First-principles data

Within r2SCAN+rVV10 with HSE06 band edges, Sb vacancy in InAlSb2 (space group R3m) (site 3a at 0 0 0.62) (remark: further charges may be stable) is found to have a zero-phonon energy for electron capture at a centre of charge 0 of 0.81 eV, a structural relaxation energy after a defect of charge 0 captures an electron of 0.10 eV, a mean phonon energy of the q → q − 1 electron-capture transition with q = 0 of 19 meV, a classical electron capture barrier for charge state 0 of 1.20 eV, a peak emission energy Eem for electron capture at charge 0 (if radiative) of 0.71 eV and a spectral width of the emission at room temperature (e⁻ capture, initial q = 0) of 0.18 eV.
S on As's site in Cs3AsS4 (space group Pnma) was studied in r2SCAN+rVV10 with HSE06 band edges, where its zero-phonon energy for hole capture at a centre of charge 0 equals 2.09 eV, its reorganisation energy λ for hole capture by a centre of charge 0 equals 0.80 eV, its average vibrational quantum for hole capture by a center of charge 0 equals 36 meV, its HR factor S, lower limit (h⁺ capture, charge state 0) equals 22.1, its classical barrier height Eb for nonradiative h⁺ capture at q = 0 equals 0.51 eV and its luminescence peak if a centre of charge 0 captures a hole radiatively equals 1.28 eV.
Interstitial tellurium in rhombohedral Y6TeO12 (space group R-3) was studied in r2SCAN with HSE06 band edges (remark: further charges may be stable), where its zero-phonon energy for hole capture at a centre of charge +3 equals 2.49 eV, its reorganisation energy λ for hole capture by a centre of charge +3 equals 1.72 eV, its average vibrational quantum for hole capture by a center of charge +3 equals 45 meV, its HR factor S, lower limit (h⁺ capture, charge state +3) equals 38.4 and its classical barrier height Eb for nonradiative h⁺ capture at q = +3 equals 0.09 eV.
Within DD-RSH-CAM, a boron-on-oxygen substitution in C-type Dy2O3 (remark: further charges may be stable) is found to have a zero-phonon energy for hole capture at a centre of charge +2 of 4.67 eV, a reorganisation energy λ for hole capture by a centre of charge +2 of 0.94 eV, an average vibrational quantum for hole capture by a center of charge +2 of 57 meV, a HR factor S, lower limit (h⁺ capture, charge state +2) of 16.5, a classical barrier height Eb for nonradiative h⁺ capture at q = +2 of 3.68 eV and a luminescence peak if a centre of charge +2 captures a hole radiatively of 3.73 eV.